Crystal; Space group; Case; Theory; Remark; Result
MnSiO3; Pbcn; at 600 K; r²SCAN+U; -; "median mean free path (MFP) of heat-conducting phonons 0.83 nm; median group speed of heat-conducting phonon modes 2.3 km/s; median τ of heat-carrying phonons 0.35 ps"
chalcopyrite In0.5Ga0.5P; I-42d; -; r2SCAN meta-GGA; -; "Fröhlich coupling constant αh 0.28; electron Fröhlich coupling constant 0.13"
BiMoO4; Pnc2; -; r²SCAN+U and HSE06; -; "electronic contribution to the dielectric constant 6.82; ionic contribution to the dielectric constant 55.1; index of refraction 2.61; refractive index anisotropy (Δn) 0.266; below-bandgap Fresnel reflectance 0.199; electronic polarizability 12.4 Å³ per formula unit"
KNaSO4; P3m1; holes; HSE06+SOC; The holes are so heavy that they may hop rather than move in bands, which the calculation assumes; "maximum power factor divided by relaxation time at 300 K 18 ×10¹⁰ W/(m K² s); maximum power factor divided by relaxation time at 600 K 19 ×10¹⁰ W/(m K² s); maximum power factor divided by relaxation time at 900 K 18 ×10¹⁰ W/(m K² s)"
MgIrTaO6; P42nm; 300 K; r2SCAN meta-GGA; -; "median mean free path (MFP) of heat-conducting phonons 71 nm; median group speed of heat-conducting phonon modes 3.1 km/s; median τ of heat-carrying phonons 23 ps"
GeAs2O7; P-1; holes; r²SCAN+SOC; The holes are so heavy that they may hop rather than move in bands, which the calculation assumes; "maximum power factor divided by relaxation time at 300 K 7.3 ×10¹⁰ W/(m K² s); maximum power factor divided by relaxation time at 600 K 13 ×10¹⁰ W/(m K² s); maximum power factor divided by relaxation time at 900 K 14 ×10¹⁰ W/(m K² s)"
Al(SO4)F; C2/c; -; r2SCAN meta-GGA; -; "energy above hull (E_hull) 0.0 meV/atom; cohesive energy (E_coh) 5.06 eV/atom; calculated density 3.08 g/cm3"
ordered Hf0.5Zr0.5O2; Cmmm; -; r2SCAN meta-GGA; -; "fixed-lattice dE_CBM/dT at 300 K -0.22 meV/K; CBM ZPR (fixed lattice) -263 meV; CBM renormalization at 300 K without thermal expansion -291 meV"
Cd2(SO4)(OH)2; C2/c; -; r2SCAN meta-GGA; -; "vibrational free energy at 50 K 119 meV/atom; vibrational free energy at 100 K 117 meV/atom; vibrational free energy at 200 K 107 meV/atom; vibrational free energy at 298 K 90 meV/atom; vibrational free energy at 600 K 9 meV/atom; vibrational free energy at 1000 K -148 meV/atom"
2H-MoSe2; P63/mmc; -; r2SCAN meta-GGA; -; "fixed-lattice dE_CBM/dT at 300 K -0.20 meV/K; CBM ZPR (fixed lattice) -30 meV; CBM renormalization at 300 K without thermal expansion -69 meV"
BaLaCuS3; Pnma; -; r2SCAN meta-GGA; -; "u_rms(Ba) along a at 298 K 0.095 Å; rms displacement of Ba along the b axis at 298 K 0.087 Å; Ba c-axis RMS displacement at 298 K 0.096 Å; u_rms(La) along a at 298 K 0.088 Å; rms displacement of La along the b axis at 298 K 0.082 Å; La c-axis RMS displacement at 298 K 0.090 Å"
Ca3Ga4O9; Cmm2; -; r2SCAN meta-GGA; -; calculated direct gap Eg^dir 3.37 eV
Bi(HSeO3)(SeO3); Cc; electrons; HSE06+SOC; -; "thermopower at 600 K for a doping level of 1e+18 cm⁻³ -681 μV/K; thermopower at 600 K for a doping level of 1e+19 cm⁻³ -482 μV/K; thermopower at 600 K for a doping level of 1e+20 cm⁻³ -284 μV/K; thermopower at 600 K for a doping level of 1e+21 cm⁻³ -91 μV/K"
ordered BaSe0.5S0.5; Pmmn; -; r²SCAN+rVV10; -; "Ba-projected mean phonon frequency 88 cm^-1; Se-projected mean phonon frequency 113 cm^-1; S-projected mean phonon frequency 171 cm^-1"
chalcopyrite ZnGeP2; I-42d; -; r2SCAN meta-GGA; -; "Zn c-axis RMS displacement at 298 K 0.094 Å; Zn RMS displacement ⊥ c at 298 K 0.093 Å; Ge c-axis RMS displacement at 298 K 0.077 Å; Ge RMS displacement ⊥ c at 298 K 0.079 Å; P c-axis RMS displacement at 298 K 0.080 Å; P RMS displacement ⊥ c at 298 K 0.080 Å"
Sn2OF5; C2/m; -; r2SCAN meta-GGA; -; "wavenumber of the most intense infrared band 604 cm^-1; intensity of the strongest IR band 591 km/mol; total integrated IR intensity 2935 km/mol; largest ωLO among the polar modes 693 cm^-1"
wolframite InTaO4; -; electrons; r²SCAN+SOC; -; "thermopower at 300 K for a doping level of 1e+18 cm⁻³ -582 μV/K; thermopower at 300 K for a doping level of 1e+19 cm⁻³ -385 μV/K; thermopower at 300 K for a doping level of 1e+20 cm⁻³ -196 μV/K; thermopower at 300 K for a doping level of 1e+21 cm⁻³ -71 μV/K"
Sr3ScIrO6; R-3c; -; r2SCAN meta-GGA; -; "O c-axis RMS displacement at 298 K 0.075 Å; O RMS displacement ⊥ c at 298 K 0.083 Å"
PdF4; Fdd2; -; r2SCAN meta-GGA; -; "square of the largest thickness-shear coupling factor k 1.4 %; largest thin-film piezoelectric coefficient e31,f 0.10 C m⁻²; max. energy harvesting FoM 0.3 GPa"
CsMgH3; R-3m; electrons; r²SCAN+SOC; -; "thermopower at 600 K for a doping level of 1e+18 cm⁻³ -465 μV/K; thermopower at 600 K for a doping level of 1e+19 cm⁻³ -271 μV/K; thermopower at 600 K for a doping level of 1e+20 cm⁻³ -104 μV/K"
WMoSe3S; P-6m2; -; r2SCAN meta-GGA; signs depend on the cell's orientation; second-harmonic generation coefficient d22 -18.7 pm/V
YAsSe; Pnma; -; r2SCAN meta-GGA; -; "Δa/a (%) per 1% ΔV/V 0.38; percent change in lattice parameter b per 1% change in volume 0.28; percentage change in lattice constant c for a volume change of 1% 0.34"
Li2HfF6; P-31m; 300 K; r2SCAN meta-GGA; -; "frequency at 50% cumulative lattice thermal conductivity 70 cm^-1; frequency at 90% cumulative lattice thermal conductivity 212 cm^-1"
Te2SO7; Pmn21; -; r²SCAN+rVV10 and r²SCAN; -; "stiffness matrix element C11 82.9 GPa; stiffness matrix element C12 43.9 GPa; stiffness matrix element C13 23.1 GPa; stiffness matrix element C22 58.2 GPa; stiffness matrix element C23 15.7 GPa; stiffness matrix element C33 56.7 GPa"